Simulation summary

formula & case & method & remark & result \\
\hline
α-cristobalite SiO2(101) with 4.9 single silanols per nm² & etch step (*O)SiF2(CH3) + HF(g) → *OH + SiF3(CH3)(g) (HF breaking the last Si-O back bond), 1.63 nm² cell & transition-state theory on HSE06-D3(BJ)//r2SCAN+rVV10 with a CCSD(T) cluster correction & r2SCAN+rVV10 missed its lab check on barriers & log base 10 of the number of barrier crossings per second per open site from the gas at 25 °C and 1 Torr -12.2; log base 10 of the number of barrier crossings per second per open site from the gas at 250 °C and 1 Torr -6.1; log base 10 of the number of barrier crossings per second per open site from the gas at 600 °C and 1 Torr -2.8; log10 of the rate constant in s⁻¹ for reaction from the adsorbed state at 25 °C -10.6; log10 of the rate constant in s⁻¹ for reaction from the adsorbed state at 250 °C -1.0; log10 of the rate constant in s⁻¹ for reaction from the adsorbed state at 600 °C 4.2 \\
clean Si(001)-2×1 & reaction B2H6(g) → BH3* + BH3* (dissociative adsorption; the two halves go to opposite ends of two neighbouring dimers) at whichever two nearby dimer atoms give the lowest path (bare Si and bare Si), 2.36 nm² cell & transition-state theory on HSE06-D3(BJ)//r2SCAN+rVV10 & r2SCAN+rVV10 missed its lab check on barriers & decadic logarithm of the rate per available site in 1/s, from the gas phase over the barrier, at 1 Torr and 400 °C 4.6; decadic logarithm of the rate per available site in 1/s, from the gas phase over the barrier, at 1 Torr and 600 °C 4.1; decadic logarithm of the rate per available site in 1/s, from the gas phase over the barrier, at 1 Torr and 800 °C 3.8; decadic logarithm of the rate per available site in 1/s, from the gas phase over the barrier, at 1 Torr and 1000 °C 3.7 \\
Ge(110) surface with H termination & reaction SiH3CH3(g) + H* → SiH2CH3* + H2(g) (exchange with a surface group; the two bonds swap partners) at a surface Ge atom, surface cell area 1.36 nm² & transition-state theory on RPBE//r2SCAN+rVV10 & not checked against measurements & decadic logarithm of the rate per available site in 1/s, from the gas phase over the barrier, at 1 Torr and 300 °C -19.7; decadic logarithm of the rate per available site in 1/s, from the gas phase over the barrier, at 1 Torr and 400 °C -16.3; decadic logarithm of the rate per available site in 1/s, from the gas phase over the barrier, at 1 Torr and 500 °C -13.9 \\
β-Si$_3$N$_4$(10$\bar{1}$0) surface with 4.5 NH$_2$/nm² and 4.5 NH/nm² & reaction N-H* + WF6 → N-WF5* + HF (first ligand exchange), 1.32 nm² surface cell & transition-state theory on rev-vdW-DF2//r2SCAN+rVV10 & r2SCAN+rVV10 missed its lab check on barriers; other bonds change too & decadic logarithm of the rate of passage over the barrier (s⁻¹ per empty site) starting from gas at 1 Torr and 200 °C 3.1; decadic logarithm of the rate of passage over the barrier (s⁻¹ per empty site) starting from gas at 1 Torr and 300 °C 2.6; decadic logarithm of the rate of passage over the barrier (s⁻¹ per empty site) starting from gas at 1 Torr and 400 °C 2.4; log10 of the rate constant (s⁻¹) for reaction from the adsorbed state at 100 °C 3.6; log10 of the rate constant (s⁻¹) for reaction from the adsorbed state at 200 °C 5.6; log10 of the rate constant (s⁻¹) for reaction from the adsorbed state at 300 °C 7.0 \\